DFT results

InGa3As3N (Pm), +3.6% uniaxial strain along [001] by PET-MAD-S 1.6 (machine-learned potential) -> lowest Γ-point phonon frequency excluding acoustic modes (imaginary reported as negative) 62.22 1/cm
CsCaCl3 (P4/mbm) by DFT-PBEsol -> lowest Γ-point phonon frequency excluding acoustic modes (imaginary reported as negative) 21.44 1/cm, relative permittivity ε_r (electronic contribution, averaged over directions) 2.848, static refractive index n(0) averaged over directions 1.688, birefringence Δn (n_e − n_o) 0.002; vs lab value: CsCaCl3 (Pm-3m): refractive index 1.603 (at 589 nm)
Al2As3B (P3m1, No. 156) by DFT-PBEsol -> lowest Γ-point phonon frequency excluding acoustic modes (imaginary reported as negative) 61.75 1/cm, mean κ_lat (T = 300 K) 29.53 W/(m·K), in-plane (⊥ c) lattice thermal conductivity at 300 K 31.70 W/(m·K), lattice thermal conductivity in the c direction at 300 K 25.20 W/(m·K), mean phonon thermal conductivity κ_ph at 300 K, excluding phonon-isotope scattering 29.70 W/(m·K)
zirconium titanium niobium nitride (ZrTiNbN3) (Imm2, No. 44) by MACE-MPA-0 (machine-learned potential) -> lowest Γ-point phonon frequency excluding acoustic modes (imaginary reported as negative) 60.94 1/cm
MoIr3 intermetallic (P63/mmc, No. 194), -0.75% biaxial strain in the (0001) plane by DFT-PBEsol -> lowest Γ-point phonon frequency excluding acoustic modes (imaginary reported as negative) 108.9 1/cm
LaScPt2Zn (I-4m2), -3% biaxial strain in the (001) plane by DFT (r2SCAN) -> lowest Γ-point phonon frequency excluding acoustic modes (imaginary reported as negative) 73.23 1/cm
titanium phosphide (TiP4) (C2/m, No. 12) by DFT-PBEsol -> lowest Γ-point phonon frequency excluding acoustic modes (imaginary reported as negative) 130.0 1/cm, EPC constant λ 0.331, average distance an electron travels between collisions at 300 K 8.714 nm
CSi3 (P-6m2, No. 187) by GFN1-xTB (tight binding) -> lowest Γ-point phonon frequency excluding acoustic modes (imaginary reported as negative) 86.21 1/cm
ordered PbGe0.5Si3.5 (R3m, No. 160) by DFT-PBEsol -> lowest Γ-point phonon frequency excluding acoustic modes (imaginary reported as negative) 30.43 1/cm
AgCuN2O2Pb2 (Pm, No. 6) by DFT (r2SCAN) -> lowest Γ-point phonon frequency excluding acoustic modes (imaginary reported as negative) -26.93 1/cm
cesium thallium bromide (CsTlBr2) (R-3m, No. 166) by DFT (r2SCAN) -> lowest Γ-point phonon frequency excluding acoustic modes (imaginary reported as negative) 33.46 1/cm, relative permittivity ε_r (electronic contribution, averaged over directions) 3.196, static refractive index n(0) averaged over directions 1.788, birefringence Δn (n_e − n_o) -0.059
Ta3Tl intermetallic (P4/mmm, No. 123) by hybrid DFT (HSE06) -> lowest Γ-point phonon frequency excluding acoustic modes (imaginary reported as negative) 109.8 1/cm
indium gallium antimonide (In2Ga5Sb7) (R3m, No. 160) by DFT (r2SCAN) -> lowest Γ-point phonon frequency excluding acoustic modes (imaginary reported as negative) 24.28 1/cm
TaRh3 intermetallic (P63/mmc, No. 194) by DFT (r2SCAN) -> lowest Γ-point phonon frequency excluding acoustic modes (imaginary reported as negative) 103.0 1/cm
Ca2PdCuAl4 intermetallic (Amm2, No. 38) by DFT-PBEsol -> lowest Γ-point phonon frequency excluding acoustic modes (imaginary reported as negative) 112.2 1/cm, EPC constant λ 0.297, average distance an electron travels between collisions at 300 K 10.32 nm
PbSTe (P63mc, No. 186) by rVV10 -> lowest Γ-point phonon frequency excluding acoustic modes (imaginary reported as negative) -50.16 1/cm
iodine bromide (P21/c, No. 14) by rVV10 -> lowest Γ-point phonon frequency excluding acoustic modes (imaginary reported as negative) 15.76 1/cm
wurtzite indium(III) antimonide, +1.5% shear strain between [0001] and [1-100] by SevenNet-0 (machine-learned potential) -> lowest Γ-point phonon frequency excluding acoustic modes (imaginary reported as negative) 37.25 1/cm
copper thorium antimonide (Cu2ThSb2) (P-3m1, No. 164), on the lattice of Na2ThSb2 by hybrid DFT (HSE06) -> lowest Γ-point phonon frequency excluding acoustic modes (imaginary reported as negative) 36.96 1/cm
barium magnesium copper phosphide (Ba3Mg2Cu2P4) (P-3m1, No. 164) by DFT-PBEsol -> lowest Γ-point phonon frequency excluding acoustic modes (imaginary reported as negative) 52.41 1/cm
barium aluminum selenide (Ba2Al2Se5) (P-3m1, No. 164) by SevenNet-l3i5+D3(BJ) (machine-learned potential) -> lowest Γ-point phonon frequency excluding acoustic modes (imaginary reported as negative) 48.65 1/cm
caesium hexafluoroosmate(V) (R-3, No. 148), -3% uniaxial strain along [1-100] by DFT-PBEsol -> lowest Γ-point phonon frequency excluding acoustic modes (imaginary reported as negative) 52.41 1/cm
Br5ClCs2Si (I4mm, No. 107) by hybrid DFT (HSE06) -> lowest Γ-point phonon frequency excluding acoustic modes (imaginary reported as negative) 32.59 1/cm
ZrAuCuAl (F-43m), on the lattice of ZrNiCuAl by MACE-MPA-0 (machine-learned potential) -> lowest Γ-point phonon frequency excluding acoustic modes (imaginary reported as negative) 136.8 1/cm